1. chalcopyrite CuAlSe2 [I-42d], -2% biaxial strain in the (100) plane: r2SCAN+D3(BJ) calculated band gap 1.58 eV [measured: unstrained CuAlSe2 (chalcopyrite, I-42d): band gap = 2.65 eV (110 K)]
2. Ta3As [Pm-3n]: HSEsol calculated band gap 0.00 eV
3. titanium trisulfide [Cmcm], under biaxial strain of -0.75% in the (010) plane: rVV10 calculated band gap 0.23 eV [measured: unstrained TiS3 (P21/m): band gap = 1.3 eV]
4. HfZnAl2 [Cmmm]: hybrid DFT (HSE06) calculated band gap 0.00 eV
5. Pt2CuLi [Fm-3m]: DFT (r2SCAN) calculated band gap 0.00 eV
6. CsVSe2 [C2/c]: DFT (r2SCAN) calculated band gap 0.23 eV
7. beta-NiMn, ε_[001] = +4.5%, uniaxial: hybrid DFT (HSE06) calculated band gap 0.00 eV [measured: unstrained NiMn (L1_0, P4/mmm): band gap = 0 eV (a metal, no gap)]
8. CdZn3Sn2O8 [R-3m]: DFT (r2SCAN) calculated band gap 0.93 eV
9. Y2GaN3 [Immm]: hybrid DFT (HSE06) calculated band gap 2.07 eV
10. AgIn2Sb [Cm]: hybrid DFT (HSE06) calculated band gap 0.00 eV
11. Cu3TaS3Te [R3m], +1.12% shear strain between [0001] and [1-100]: GW (G0W0@HSE06) calculated band gap 2.78 eV
12. ordered ZrS0.5SeTe0.5 [Cm]: rev-vdW-DF2 calculated band gap 0.00 eV